Simulation summary

Crystal	Space group	System	Theory	Remark	Result
HfCuGe2	P4/nmm	Y substituting for Hf, 1 in 8	AM05	-	density of states within about 0.4 eV of the Fermi level 0.387 states/eV per atom
KH2N	P21212	neutral H vacancy, 32-atom cell	PBEsol	doubtful: the result may have an error that comes from the set-up or the analysis	largest spin moment on one atom 0.277 μB
trigonal MgCd2S2Te	No. 156	(11-20) surface, 8.5 Å thin film	r2SCAN	-	ionization energy 5.77 eV
orthorhombic Sc6Zn5Sn	No. 65	(010) surface, 14.2 Å thin film	HSEsol	-	density of states within about 0.2 eV of the Fermi level 0.766 states/eV per atom
monoclinic In6Ga2Bi	No. 12	-	r2SCAN	doubtful	density of states within about 0.2 eV of the Fermi level 0.414 states/eV per atom
tetragonal Be2Zn2STe3	No. 115	neutral Te vacancy (next to 4 Zn), 32-atom host supercell, chemical potentials taken from the elemental phases	r2SCAN	doubtful: the cells may differ in a second way, such as a distortion that only some of them made, so their differences needn't come from the stated change	defect formation energy 3.07 eV
Rb4AuBr3	Cmmm	neutral Br interstitial, 32-atom cell	AM05	-	net spin moment of the cell 1 μB; largest spin moment on one atom 0.391 μB
AlB2As3	I-4m2	Pb substituting for Al, 1 in 9	r2SCAN	-	lattice constant a 3.568 Å; lattice constant c 15.80 Å; mean distance from the doped site to its 4 nearest neighbours 2.608 Å; change in volume per atom 1.368 %
Mg2YSi2	P2/m	Sn substituting for Si, 1 in 12	r2SCAN	-	substitution energy 0.51 eV
cubic MnAu2Ga	No. 225	(110) surface, 4.5 Å thin film	WC	-	density of states within about 0.2 eV of the Fermi level 0.442 states/eV per atom; largest spin moment on one atom 4.370 μB
rhombohedral Ta3In2Se6	No. 155	(10-11) surface, 15.1 Å thin film	vdW-DF3-opt1	-	work function 4.27 eV
Ag7In	Fm-3m	Pb substituting for In, 1 in 4	HSE06	-	density of states within about 0.4 eV of the Fermi level 0.208 states/eV per atom